Benchmark for CeAl4 (I4/mmm)

### Lattice constant a
| source | value | notes |
|---|---|---|
| GGA-PBEsol | 4.187 Å | calculated |
| measured | 4.38 Å | D1_3 |
| measured | 4.37 Å | body-centred tetragonal |
| measured | 4.374 Å | D1_3 type, body-centred tetragonal, X-ray diffraction |

### Lattice constant c
| source | value | notes |
|---|---|---|
| GGA-PBEsol | 11.31 Å | calculated |
| measured | 10.03 Å | D1_3 |
| measured | 10.12 Å | D1_3 type, body-centred tetragonal, X-ray diffraction |
| measured | 10.1 Å | D1_3 |

### Density
| source | value | notes |
|---|---|---|
| GGA-PBEsol | 4.151 g/cm³ | calculated |
| r²SCAN | 4 g/cm³ | calculated |
| measured | 4.253 g/cm³ | tetragonal, X-ray density |